Simulation summary

When Au5Cu6Ni (Cmmm) is calculated with DFT-r2SCAN, the states at the Fermi level is 0.27 per eV per atom.

When Rb3Ag2MgF9 (P-3m1) is calculated with DFT-r2SCAN, the electron mass (in the ab plane) is 1.9 m_e and the electron mass (along c) is 6.8 m_e.

We ran r2SCAN+rVV10 on Pa2CsBr8 (P-1) and found that its nearest neighbours (Pa–Br) is 2.75 Å and its nearest neighbours (Cs–Br) is 3.59 Å.

We ran DFT-r2SCAN on Sr2Cu2Zn15 (R-3m) and found that its permittivity at 633 nm (ε1) is -13 and its permittivity at 633 nm (ε2) is 20.

When PtMnPbO6 (P-31c) is calculated with DFT-HSE06, the calculated band gap is 1.07 eV.

We ran DFT-r2SCAN on SnGaPt2 (Pnma) and found that its mean Bader basin volume (Pt) is 21.3 Å³, its mean Bader basin volume (Ga) is 12.8 Å³ and its mean Bader basin volume (Sn) is 17.6 Å³.

When HfPSe (Immm) is calculated with DFT-r2SCAN, the field gradient Vzz (Hf) is -6.95 ×10²¹ V/m², the field gradient's asymmetry (Hf) is 0.47, the quadrupole coupling size (Hf) is 566 MHz, the highest NQR line (Hf) is 118 MHz, the field gradient Vzz (P) is 9.07 ×10²¹ V/m² and the field gradient's asymmetry (P) is 0.39.

We ran r2SCAN+rVV10 on C12H8Br2N2O2Os (Pc) and found that its volume is 12.8 Å³/atom.

When BiLa4NSe2 (Cmcm) is calculated with r2SCAN+rVV10, the states at the Fermi level per eV per atom of its element (La 5d) is 0.85, the states at the Fermi level per eV per atom of its element (La 4f) is 0.11, the states at the Fermi level per eV per atom of its element (Bi 6s) is 0.013, the states at the Fermi level per eV per atom of its element (Bi 6p) is 0.052, the states at the Fermi level per eV per atom of its element (N 2p) is 0.14 and the states at the Fermi level per eV per atom of its element (Se 4p) is 0.042.

When Al3Y4 (P6/mmm) is calculated with DFT-r2SCAN, the volume is 24.5 Å³/atom.

When Cu2Cd3Cl8 (C2/m) is calculated with r2SCAN+rVV10, the hole mass (along b) is 3.6 m_e and the hole mass (at 3° from c) is 6.4 m_e.

We ran DFT-r2SCAN on LaPdZn6 (P4/mmm) and found that its plasma frequency is 4.67 eV, its rms Fermi velocity is 5.44 ×10⁵ m/s, its resistivity times mean free path is 13.8 ×10⁻¹⁶ Ω m², its lowest plasma frequency is 4.15 eV, its highest plasma frequency is 4.92 eV and its resistivity times mean free path along best axis is 12.2 ×10⁻¹⁶ Ω m².

We ran r2SCAN+rVV10 on C5H10ClNO (P2_12_12_1) and found that its hole mass (along b) is 14 m_e, its hole mass (along a) is 32 m_e and its hole mass (along c) is 44 m_e.

We ran r2SCAN+rVV10 on SnPbLi2Cl8 (P-1) and found that its field gradient Vzz (Sn) is 10.5 ×10²¹ V/m² and its field gradient's asymmetry (Sn) is 0.43.

When NiRhB (C2/m) is calculated with DFT-r2SCAN, the shear modulus is 70.9 GPa, the Young's modulus is 195 GPa, the Poisson ratio is 0.37, the density is 9.59 g/cm³, the hydrostatic bulk modulus is 254 GPa and the universal anisotropy index is 2.2.

We ran DFT-r2SCAN on Ta6NbW2 (C2/m) and found that its interband ε2 (3 eV) is 17 and its interband ε2 (5 eV) is 18.